Crystal	Symmetry	Functional	Result
LiWF5	C2/c	r2SCAN+U shifted to the HSE06 gap	long-wavelength refractive index 1.53; high-frequency relative permittivity 2.33; refractive index at 589 nm 1.55; static electronic birefringence 0.030; Δn(589 nm) 0.026; direct absorption onset at α = 1 μm⁻¹ 4.20 eV
AgGaOS	P21/c	r2SCAN	hydrostatic pressure coefficient of the energy gap 73.9 meV/GPa; calculated dE_g/d ln V -3.00 eV; K 40.6 GPa
LiSrIrH6	F-43m	r2SCAN	energy offset between the first and second valence bands 0.00 eV
Fe2Pt	C2/m	r2SCAN	magnetic moment per atom 2.14 μB per atom
BaGdSi4N7	P63mc	r2SCAN	magnetic moment per atom 0.54 μB per atom
DyFeC2	Amm2	r2SCAN	EFG Vzz (Fe) -4.60 ×10²¹ V/m²; EFG asymmetry (Fe) 0.11; EFG Vzz (C) 2.03 ×10²¹ V/m²; EFG asymmetry (C) 0.60
BaMg2MnH8	P-3m1	r2SCAN	size of the Mg NMR quadrupolar coupling CQ 2.88 MHz; highest nuclear quadrupole resonance frequency of magnesium 0.864 MHz; EFG Vzz (Mn) 8.53 ×10²¹ V/m²; EFG asymmetry (Mn) 0.04; size of the Mn NMR quadrupolar coupling CQ 68.1 MHz; highest nuclear quadrupole resonance frequency of manganese 20.4 MHz
Na2Hf2ZrS6	C2/m	r2SCAN	V/N 21.3 Å3/atom
La8NiGa2	C2/m	r2SCAN	stiffness matrix element C44 24.7 GPa; stiffness matrix element C55 10.5 GPa; stiffness matrix element C66 21.7 GPa; stiffness matrix element C15 0.2 GPa; stiffness matrix element C25 0.8 GPa; stiffness matrix element C35 -6.9 GPa
Hf6O	R-3	r2SCAN	⟨V_Bader⟩(Hf) 21.0 Å³; ⟨V_Bader⟩(O) 10.1 Å³
Pt2Au	I4/mmm	r2SCAN	mean interband ε″ (800–2500 nm) 54
CoCu	R-3m	r2SCAN	V/N 11.1 Å3/atom
MnFeNiSn	F-43m	r2SCAN	plasma frequency ωp 3.52 eV; vF,rms 3.90 ×10⁵ m/s; product of resistivity and mean free path 16.6 ×10⁻¹⁶ Ω m²; spin polarization P of the electric current 66 %
Sr2B2O5	P21/c	r2SCAN	energy offset between the first and second valence bands 0.00 eV
La2Ru3B5	C2	r2SCAN	density of states at the Fermi level 0.45 per eV per atom
C9H9Br3N2O3	P-1	r2SCAN + spin-orbit coupling	valence-band spin-splitting energy 0.00 meV; α (VB spin splitting) 0.00 eV Å; conduction-band spin splitting 0.00 meV; coefficient α of the linear-in-k spin splitting in the conduction band 0.00 eV Å